## Cr3Co3Ir2 [P-6m2, no. 187]
DFT-LDA results
calculated band gap: 0.0 eV

## LaMg4Si3 [P4/mmm, no. 123]
PET-OMAD-S (machine-learned potential) results
remark: without LO-TO splitting
top optical phonon: 415 cm⁻¹

## YbMg2Bi2 [P-3m1, no. 164], +1.2% biaxial strain in the (0001) plane
GGA-PBE results
lowest optical phonon at the zone centre (negative if imaginary): 55.08 cm⁻¹

## Li3NbS4 [P-43m, no. 215]
GGA-PBE results
Poisson's ratio (Hill average): 0.244
longitudinal speed of sound in a polycrystal: 3.279 km/s
transverse speed of sound in a polycrystal: 1.909 km/s
elastic Debye temperature: 205.1 K

## Mg3Zn5O8 [Cm], -0.5% uniaxial strain along [100]
rigid-ion Morse (force field) results
volume: 12 Å³ per atom

## NaLiBi2O6 [R3, no. 146]
vdW-DF results
remark: doubtful
hole mass (harmonic mean over directions): 5.411 m_e

## SnSiO4 [Cmmm, no. 65], +1% biaxial strain in the (010) plane
GW (G0W0@LDA) results
calculated band gap: 4.0 eV

## AlP [R-3m, no. 166]
GGA-PBE results
calculated smallest direct gap: 0.783 eV
expt.: AlP (phase not stated): smallest direct gap = 3.62 eV (77 K)

## ScCu2AlO4 [C2/m, no. 12]
GGA-PBEsol results
lattice constant a: 11.41 Å
lattice constant b: 3.025 Å
lattice constant c: 5.293 Å
density: 4.836 g/cm³
mean distance to the nearest neighbour: 1.873 Å
β of the conventional cell: 98.71 °

## CsAu3O2 [P-3m1, no. 164]
PET-MAD-S 1.6 (machine-learned potential) results
remark: doubtful: it relaxed to a cell whose proportions differ from the given one's by over 8%; without LO-TO splitting
top optical phonon: 537 cm⁻¹

## SiAsCl [Ima2, no. 46], at 1 GPa
PBE+D3(BJ) results
mean electron mass: 0.51 electron masses

## V2Se3Te, 2D sheet, -1.2% biaxial strain in its plane
r²SCAN results
remark: doubtful
electron affinity: 4.8 eV